Computed values

Q: What does DFT-HSE06 give for S on O's site in monoclinic HfO2 (P21/c) (on the O site with 3 Hf neighbours at a mean 2.08 Å, net spin 1 μB at charge +1 and 0 μB at charge 0) (remark: it has rearranged away from the named sites; one charge is never the lowest (negative U))?
A: The (+/0) defect level above the top of the valence band is 1.55 eV and the (+/0) defect level below the bottom of the conduction band is 4.17 eV.

Q: What does r2SCAN+rVV10 with spin–orbit coupling give for OH on Se's site in free-standing monolayer PdSe2 (pentagonal) (remark: such values missed their lab check)?
A: The (+/0) defect level above the top of the valence band is -0.12 eV, the (+/0) defect level below the bottom of the conduction band is 1.73 eV, the (+1/0) charge transition level relative to the vacuum level is -5.73 eV, the (0/-) defect level above the top of the valence band is 1.00 eV, the (0/-) defect level below the bottom of the conduction band is 0.60 eV and the (0/-1) charge transition level relative to the vacuum level is -4.61 eV.

Task: estimate the DFT-r2SCAN result for Pd replacing Si in 4H-SiC (P6_3mc, #186) (on the hexagonal site of Si, net spin 2 μB at charge 0 and 3 μB at charge -1) (remark: this method missed its lab check).
Answer: (0/-) defect level above the top of the valence band 1.22 eV and (0/-) defect level below the bottom of the conduction band 1.39 eV

Task: estimate the r2SCAN+rVV10 with HSE06 band edges result for Fe on In's site in zinc-blende InP (F-43m) (remark: less sure for a partly filled d or f shell; this method missed its lab check).
Answer: (0/-) defect level above the top of the valence band 0.92 eV and (0/-) defect level below the bottom of the conduction band 0.50 eV
In experiments on InP (F-43m), the defect level above the valence band is 0.7 eV (for Fe, single acceptor (0/-)) and the defect level below the conduction band is 0.65 eV (for Fe, deep acceptor, substitutional Fe).